Simulation summary

gaseous HfCl4(C2H4)⁻, doublet, anion of: tetrachloro(ethylene)hafnium / ωB97X-D3(BJ) / largest Cl-Hf-Cl angle 171 degrees